DFT results

orthorhombic Cs2F4MoO2 (space group Imm2) / r2SCAN / E_f -2.8 eV per atom
LaPt3 (space group Pm-3m) / r2SCAN+rVV10 / E_f -0.9 eV per atom